Simulation summary

The (010) surface of Cu2SnTe3 [Imm2] (19.3 Å film) was studied in r2SCAN+SOC, where its work function equals 4.52 eV.

The (11-20) surface of CuAlF6 [R-3] (9.7 Å film) was studied in PBEsol, where its conduction band minimum below the vacuum level equals 9.59 eV.

Within HISS, CoNi2 [Immm, No. 71] is found to have a theoretical E_gap of 0.00 eV.

Fr2Ni3S4 [Fmmm, No. 69] was studied in HISS, where its theoretical minimum direct band gap equals 3.400 eV.

Within PBEsol, a neutral nitrogen monovacancy in MgZr3N [Pm-3m, No. 221] (35-site supercell) is found to have a DOS within ~0.4 eV of E_F of 0.662 states/eV per atom.

A neutral magnesium monovacancy in Mg2Pt5Cu [I4/mmm, No. 139] (32-atom cell, chemical potentials of the pure elements) was studied in mBEEF (remark: doubtful: it includes the strain energy of another functional's geometry), where its energy of formation equals 3.67 eV.

Within r2SCAN+rVV10, Na6CrFeSi2C2O14 [Pm] (remark: not the ground state; doubtful) is found to have a directional harmonic mean hole mass ⟨1/m_h*⟩⁻¹ of 4.670 m₀.

Within PBEsol, CsNaCuP [P2_1/m, No. 11] is found to have a directional harmonic mean hole mass ⟨1/m_h*⟩⁻¹ of 0.995 m₀, a VRH shear modulus G of 10.38 GPa, an E_VRH of 26.75 GPa, a ν_H of 0.288, an aggregate compressional wave velocity V_P of 3.039 km s⁻¹ and a S-wave velocity of the polycrystalline material of 1.659 km s⁻¹.

the (010) MgZr3Pt2PdAl2 surface [Amm2, No. 38] (6.2 Å thick) was studied in r²SCAN, where its work function equals 3.66 eV.

YScPd4Sn2 [R-3m] was studied in PET-OMAD-S (machine-learned potential), where its formation enthalpy equals -0.91 eV/atom.

ReGe5N6O3 [P1] (far pair) was studied in r²SCAN, where its net μ_spin per cell equals 2 Bohr magnetons, its maximum spin magnetic moment on a single atom equals 0.446 Bohr magnetons and its pair binding energy (negative = bound) equals -0.083 eV.

Within r²SCAN, the (100) V5Ru2 surface [C2/m, No. 12] (13.9 Å thick) is found to have a theoretical E_gap of 0.00 eV.

Fe2GaB2 [Cmmm] was studied in rMS-RPBEl, where its net magnetization equals 0.59 μB/atom.

Within HSE06, the (001) BaPdZn2 surface [Cmcm, No. 63] (7.6 Å thick) is found to have a work function of 3.35 eV.

the (001) Ir2NiO6 surface [P4_2/mnm, No. 136] (13.9 Å thick) was studied in PBEsol+DMFT, where its largest long-lived d-shell local moment in the paramagnetic state equals 1.812 Bohr magnetons and its largest instantaneous d-shell moment m_inst equals 1.880 Bohr magnetons.

Co3Pd2CuSe8 [R3m, No. 160] was studied in r2SCAN+SOC, where its DOS within ~0.4 eV of E_F equals 0.415 states/eV per atom.

Na2Li2ZrS3O [Cm] was studied in r²SCAN, where its formation enthalpy equals -1.86 eV/atom.

Within PBEsol, PdPt2Ni5 [Cmmm] is found to have a DOS within ~0.4 eV of E_F of 1.541 states/eV per atom, a spin polarization near the Fermi level of -45.42 %, a maximum spin magnetic moment on a single atom of 0.697 Bohr magnetons and a mixing enthalpy with respect to Cmmm Pt3Ni5 and Cmmm Pd3Ni5 of -8.657 meV/atom.

Within PBEsol, In4GaAs2Sb3 [Imm2] is found to have a compression modulus of 48 GPa.

A neutral zinc monovacancy (site 3 of 3) in Mg2Zn5O7 [Imm2, No. 44] (28-site supercell) was studied in HSE06, where its theoretical maximum bandgap in the neighbourhood of the Fermi energy equals 1.722 eV, its theoretical electronic gap between occupied and empty levels equals 0.000 eV, its net μ_spin per cell equals 2 Bohr magnetons and its maximum spin magnetic moment on a single atom equals 0.381 Bohr magnetons.

BaMgAuSi2 [F222, No. 22] was studied in OFR2, where its DOS within ~0.4 eV of E_F equals 0.293 states/eV per atom.

Within BLYP, ordered Cs1.5K1.5H2F [C2, No. 5] is found to have a theoretical E_gap of 3.19 eV.

A substitutional aluminum impurity at the gallium site (site 2 of 5) in Rh3Ga5 [P-1, No. 2] (1 out of 20) was studied in PBEsol, where its substitutional energy equals -0.45 eV.

Within HSE06, a freestanding sheet of vanadium oxymonochloride (VOCl) [Pmmn, No. 59] (1-layer-thick film) (remark: doubtful: this k-mesh is coarse for a metal) is found to have a conduction band minimum below the vacuum level of 4.68 eV.